DFT results

At the r2SCAN+U level, Cu11Mn13O32 (space group C2/m) shows a maximum local moment m_max of 3.42 Bohr magnetons, a magnetisation μ_0M of 0.77 T, a magnitude of the spin polarisation of the Fermi-level density of states of 100 % and an energetic preference for ferromagnetism over the lowest-lying alternative ordering of -20 meV per magnetic atom.

According to Boltzmann equation in the hybrid HSE06, Mg4VO5 (space group I4/m) has a coherence fraction κ_C/κ_L at 300 K (HSE06, BTE) of 1.75 % and a phonon ⟨Γ/ω⟩ at 300 K (HSE06, BTE) of 0.73 %.